Within r2SCAN+rVV10, YTaO$_4$(001) grown on AgCl(110) is found to have a work per unit area to separate the interface into two free surfaces of 0.91 J m⁻² and a shortest interatomic distance across the interface of 2.24 Å.

Within r2SCAN+rVV10 with dielectric-dependent hybrid r2SCAN band edges, I-42d ZnSnP2(101) on I-42d ZnSnAs2(101), fit 3 (remark: not checked against measurements) is found to have a ΔE$_v$ (film relative to the substrate) of -0.45 eV and a ΔE$_c$ (film relative to the substrate) of 0.71 eV.

Within r2SCAN meta-GGA, YZn on CdSe(10-10) is found to have an interfacial energy γ of -2.09 J m⁻².

hexagonal NbN(10$\bar{1}$1) grown on PtSn$_2$(111) was studied in r2SCAN+rVV10, where its work per unit area to separate the interface into two free surfaces equals 2.63 J m⁻², its shortest interatomic distance across the interface equals 2.70 Å and its contact potential equals -0.94 eV.

Within r2SCAN with HSE06 band edges, ZrO$_2$ with a Cd$_3$Al overlayer (remark: a learned potential made the glass; doubtful) is found to have a Φ$_{Bp}$ of 4.211 eV.

Within r2SCAN meta-GGA, PtGe in contact with SiGe(001) is found to have an interfacial energy γ of 0.61 J m⁻².

Si(100)/ZnGeAs$_2$(100), coincidence cell 2 was studied in r2SCAN+rVV10 with HSE06 band edges (remark: this method missed its lab check), where its ΔE$_v$ (film relative to the substrate) equals -0.55 eV and its ΔE$_c$ (film relative to the substrate) equals -0.45 eV.

Within r2SCAN with HSE06 band edges, Sc$_2$Pt in contact with Si(110) (remark: this method failed its lab check) is found to have a Φ$_{Bn}$ of 0.21 eV and a Φ$_{Bp}$ of 0.91 eV.

CuTe in contact with ZnO(10$\bar{1}$0) was studied in r2SCAN with HSE06 band edges (remark: this method failed its lab check), where its Φ$_{Bn}$ equals 0.46 eV and its Φ$_{Bp}$ equals 2.03 eV.

Within r2SCAN+rVV10 with HSE06 band edges, Ga$_7$Te$_{10}$(01$\bar{1}$2)/InAs(110) is found to have a ΔE$_v$ (film relative to the substrate) of -0.23 eV and a ΔE$_c$ (film relative to the substrate) of 0.97 eV.

Within r2SCAN+rVV10, ScAl$_3$(110) grown on LaCuOS(102) is found to have a shortest interatomic distance across the interface of 1.99 Å and a dipole-induced potential shift at the interface of 0.56 eV.

ZnSe(100)/GaP(100), coincidence cell 2 was studied in HSE06 hybrid DFT (remark: this method missed its lab check), where its ΔE$_c$ (film relative to the substrate) equals 0.01 eV.

Within r2SCAN+rVV10, Pm-3n Nb3Te(100) on I41/amd YSi2(001) is found to have a work per unit area to separate the interface into two free surfaces of 3.16 J m⁻², a shortest interatomic distance across the interface of 2.46 Å and a contact potential of -0.72 eV.

KTaO$_3$/YScO$_3$ on a (001) LaGaO$_3$ substrate was studied in a dielectric-dependent hybrid with spin–orbit coupling (remark: this method failed a lab check: barrier for electrons), where its ΔE$_c$ (second layer relative to the first layer) equals 3.124 eV.

Within a dielectric-dependent hybrid with spin–orbit coupling, LaScO$_3$/Ba$_x$Sr$_{1-x}$TiO$_3$ (x = 0.5) on a (001) LaGa$_{0.5}$Sc$_{0.5}$O$_3$ substrate (remark: this method failed a lab check: barrier for electrons) is found to have a ΔE$_c$ (second layer relative to the first layer) of -2.641 eV.

Within r2SCAN+rVV10, Fm-3m Pd(111) on R-3 ZnGeO3(0001) is found to have a shortest interatomic distance across the interface of 2.52 Å and a dipole-induced potential shift at the interface of 0.56 eV.

Ag in contact with 4H-SiC(0001) was studied in r2SCAN with HSE06 band edges (remark: this method failed its lab check), where its Φ$_{Bn}$ equals 1.76 eV and its Φ$_{Bp}$ equals 1.38 eV. Experimentally, Ag on SiC (6H) has a Schottky barrier for electrons of 1.45 eV (n-type, cleaved in vacuum, C-V) and a Schottky barrier for holes of 1.15 eV (p-type, photoresponse).

RuP$_2$(101)/CoAl$_2$O$_4$(100) was studied in r2SCAN+rVV10 with HSE06 band edges, where its ΔE$_v$ (film relative to the substrate) equals 1.33 eV and its ΔE$_c$ (film relative to the substrate) equals -2.71 eV.

a film of La$_{10}$Si$_8$O$_3$(10$\bar{1}$0) on Ca$_4$P$_2$O(001) was studied in r2SCAN+rVV10 with HSE06 band edges (remark: this method failed a lab check: a barrier's change between two metals on one substrate), where its Φ$_{Bn}$ equals 0.54 eV and its Φ$_{Bp}$ equals 1.50 eV.

the monolayer PdSe$_2$/ZrSiSe interface was studied in r2SCAN+rVV10 with HSE06 band edges (remark: this method failed a lab check: a barrier's change between two contacts, against spectra), where its Φ$_{Bn}$ equals 1.221 eV and its Φ$_{Bp}$ equals 1.024 eV.

Within r2SCAN+rVV10, Bi$_2$Sn$_2$O$_7$(110) grown on rhombohedral LaAlO$_3$(11$\bar{2}$0) is found to have a work per unit area to separate the interface into two free surfaces of 1.26 J m⁻², a shortest interatomic distance across the interface of 1.86 Å and a dipole-induced potential shift at the interface of -0.48 eV.

substitutional F on the O site at the Pt(110)/β-Ga$_2$O$_3$(100) interface (0.94×10¹⁴ cm⁻²) was studied in r2SCAN meta-GGA (remark: the reference site may not be converged; an idealized interface; this method failed its lab check on Si and Ge), where its interface segregation energy, referenced to the dopant in bulk β-Ga$_2$O$_3$ equals -1.07 eV.

HfSiO$_4$ with a largely disordered RuZr overlayer, with 7 O/nm² at the interface was studied in r2SCAN with HSE06 band edges (remark: a learned potential made the glass; doubtful), where its Φ$_{Bp}$ equals 4.439 eV.

F-43m ZnS(110) on Pnma LaAsTe(001) was studied in r2SCAN+rVV10, where its work per unit area to separate the interface into two free surfaces equals 0.64 J m⁻², its shortest interatomic distance across the interface equals 2.59 Å and its dipole-induced potential shift at the interface equals 0.53 eV.

RuAl on GaAs(001) was studied in r2SCAN meta-GGA, where its interfacial energy γ equals 1.05 J m⁻².

Within r2SCAN+rVV10, P63/mcm Sc5Si3(10-10) on I-42d CuAlS2(101) (remark: this method failed a lab check: work of separation) is found to have a work per unit area to separate the interface into two free surfaces of 2.13 J m⁻².

Within r2SCAN+rVV10, AgCoO$_2$(10$\bar{1}$0) grown on InGaP$_2$(100) [zincblende (110)] is found to have a work per unit area to separate the interface into two free surfaces of 1.02 J m⁻², a shortest interatomic distance across the interface of 1.94 Å and a dipole-induced potential shift at the interface of -0.01 eV.

Hf3Ge2 on Ge(110) was studied in r2SCAN meta-GGA, where its interfacial energy γ equals 1.20 J m⁻².

Within a dielectric-dependent hybrid with spin–orbit coupling, SrZr$_x$Ti$_{1-x}$O$_3$ (x = 0.25)/AgNb$_x$Sb$_{1-x}$O$_3$ (x = 0.5) on a (001) AgNb$_{0.5}$Sb$_{0.5}$O$_3$ substrate (remark: this method failed a lab check: barrier for electrons) is found to have a ΔE$_c$ (second layer relative to the first layer) of 0.166 eV.

an Ir(111)/GaN(10$\bar{1}$0) (wurtzite structure) stack was studied in r2SCAN+rVV10 with HSE06 band edges, where its Φ$_{Bn}$ equals 1.66 eV. Measurements on Ir on GaN find a Schottky barrier for electrons of 1.13 eV.

β-Al1.25Ga0.75O3/β-AlIn0.25Ga0.75O3 on β-Al1.25In0.25Ga0.5O3(010) was studied in a dielectric-dependent hybrid with spin–orbit coupling (remark: this method failed a lab check: barrier for holes), where its ΔE$_v$ (first layer relative to the second layer) equals 0.006 eV.

Within r2SCAN with HSE06 band edges, PtCoO$_2$ in contact with β-Ga$_2$O$_3$(001) (remark: this method failed its lab check) is found to have a Φ$_{Bn}$ of 1.43 eV and a Φ$_{Bp}$ of 2.76 eV.